## TiNiGe (space group #62), neutral missing Ge atom, 24-atom supercell
DFT (PBEsol) results
calculated electronic gap between occupied and empty levels: 0.000 eV

## CoSbO<sub>4</sub> (space group #74), (110) face, 6.3 Å thin film
HSE03 results
EA: 4.6 eV

## ScAl<sub>3</sub> (space group #123), with -1.5% equibiaxial strain applied parallel to (001)
DFT (PBE) results
lattice parameter along the a axis: 4.044 angstrom
lattice constant c: 4.132 angstrom

## α-Cr, (001) face, 9.9 Å thin film
MEAM (force field) results
surface formation energy: 2.4 J/m2
lab value: Cr (bcc, Im-3m): mean surface energy = 2.2 J/m²

## CdZnSSe (space group R3m), (11-20) surface, 6.1 Å film
DFT (PBE) results
EA: 4.0 eV

## SrAg<sub>2</sub>Sn<sub>2</sub> (space group #139)
DFT (PBE) results
heat of formation: -0.4 eV atom⁻¹

## ZnSnN<sub>2</sub> (space group #160), Al replacing Sn, 1 out of 7
DFT (PBE) results
remark: doubtful
net spin magnetization integrated over the cell: 0.417 Bohr magnetons
maximum local spin moment: 0.052 Bohr magnetons

## D019 Mg<sub>3</sub>Sn
MACE-MPA-0 (machine-learned potential) results
Voigt–Reuss–Hill shear modulus: 13.46 GPa
polycrystalline Young's modulus (Hill): 36.49 GPa
elastic modulus C<sub>11</sub>: 62.15 GPa
elastic modulus C<sub>12</sub>: 33.68 GPa
elastic modulus C<sub>13</sub>: 31.22 GPa
elastic modulus C<sub>33</sub>: 62.93 GPa

## AlN (space group #216), (110) face, 9.3 Å thin film
DFT (PBE) results
remark: doubtful: it includes the strain energy of another functional's geometry
surface formation energy: 2.3 J/m2

## ZrCd2 (space group I4/mmm), (110) surface, 8.8 Å film
DFT (PBEsol) results
workfunction: 3.9 eV

## WHf3Se8 (space group Pmm2)
rVV10 results
density of electronic states g(E) within roughly 0.4 eV on either side of the Fermi level: 0.437 states/eV per atom

## InAlPAs (space group #6), (010) face, 10.2 Å thin film
PBE0@PBE results
EA: 3.9 eV

## CaSb<sub>2</sub> (space group #11), Pb replacing Sb (6-fold site), 1 out of 16
DFT (PBEsol) results
density of electronic states g(E) within roughly 0.4 eV on either side of the Fermi level: 0.309 states/eV per atom

## Au<sub>2</sub>Cu (space group #164), Zn replacing Cu, 1 out of 9
DFT (PBE) results
density of electronic states g(E) within roughly 0.4 eV on either side of the Fermi level: 0.284 states/eV per atom

## Sn3GeSi2N8 (space group Pm), neutral Si vacancy (site 2 of 2), 28-atom cell
DFT (PBEsol) results
mean outward relaxation of the nearest neighbours around the defect: 0.186 angstrom
maximum atomic displacement in the host lattice: 0.520 angstrom

## chalcopyrite CuInS<sub>2</sub> (space group #122), (110) face, 7.8 Å thin film
MACE-MPA-0 (machine-learned potential) results
surface formation energy: 0.4 J/m2

## MoP (space group #156)
rSCAN results
density of electronic states g(E) within roughly 0.4 eV on either side of the Fermi level: 0.365 states/eV per atom

## ScAl (space group #166), Cd replacing Al, +4.5% (111) epitaxial strain, dopant fraction 1/16
DFT (LDA) results
remark: doubtful: it includes the strain energy of another functional's geometry
substitutional energy: 0.1 eV

## NbSi3C4 (space group P3m1), N substituting for C (site 4 of 4), 25% N
DFT (PBEsol) results
lattice parameter along the a axis: 3.076 angstrom
lattice constant c: 11.37 angstrom
mean distance between the dopant and its 4 nearest neighbours: 2.124 angstrom
relative change in volume per atom: 3.528 %

## WRu<sub>3</sub>O<sub>8</sub> (space group #148), F replacing O (next to 3 Ru), with 12.5% fluorine
TPSS results
density of electronic states g(E) within roughly 0.4 eV on either side of the Fermi level: 0.535 states/eV per atom

## diamond cubic Si (space group Fd-3m), (111) surface, 12.6 Å film, hydrogen-capped
DFT (PBEsol) results
VBM depth below vacuum: 4.7 eV

## Mg<sub>2</sub>Zn<sub>2</sub>SiGeO<sub>8</sub> (space group #8)
rigid-ion Morse (force field) results
bulk modulus K: 105 GPa

## 6R-CaGe<sub>2</sub> (space group #166), neutral native Ca interstitial, 24-site supercell, μ_Ca at the Ca-rich limit
DFT (r2SCAN) results
remark: doubtful
formation enthalpy: 2.4 eV

## AgAlS<sub>2</sub> (space group #156), Cd replacing Al, 1 out of 9
DFT (PBEsol) results
substitutional energy: 2.5 eV

## Rb<sub>2</sub>SnF<sub>6</sub> (space group #164)
DFT (PBE) results
lattice parameter along the a axis: 6.185 angstrom
lattice constant c: 4.952 angstrom
mass per unit volume: 4.085 g/cm3
average nearest-neighbour interatomic distance: 2.232 angstrom
shortest interatomic contact: 2.010 angstrom

## WMoS4 (space group R3m), neutral W vacancy, 24-atom cell
PBE+D3(BJ) results
mean outward relaxation of the nearest neighbours around the defect: -0.001 angstrom
maximum atomic displacement in the host lattice: 0.080 angstrom

## FeNbSe<sub>4</sub> (space group #187)
rev-vdW-DF2 results
lattice parameter along the a axis: 3.391 angstrom
lattice constant c: 12.22 angstrom

## BaPbH<sub>6</sub> (space group #166), (11-20) face, 3.6 Å thin film
DFT (PBEsol) results
surface formation energy: 0.3 J/m2

## PdAuSn2 (space group P-3m1), (10-10) surface, 14.6 Å film
DFT (r2SCAN) results
workfunction: 4.4 eV

## SnGeSi<sub>2</sub>O<sub>8</sub> (space group #5)
DFT (PBEsol) results
CBM effective mass: 0.58 m₀

## ZrTiSi2O8 (space group Pm), N substituting for O (site 5 of 6), 12.5% N
PBE0 results
remark: doubtful
calculated maximum gap around the Fermi energy: 3.619 eV

## Ge3Si (space group P3m1), Al substituting for Ge (site 5 of 9), 1 in 27
DFT (PBE) results
calculated electronic gap between occupied and empty levels: 0.000 eV